In2BiSbTe4 (No. 10) | r2SCAN meta-GGA | a-axis lattice constant 7.803 Å | cell length b 4.516 Å | cell parameter along the c axis 7.906 Å
Hf2Ni3CuAl2 (No. 156), substitutional iron impurity at the nickel site (next to 3 Al, 1 Cu, 4 Hf and 3 Ni), with 8.33% iron | HISS | density of states N(E) averaged over approximately EF ± 0.4 eV 0.338 states/eV per atom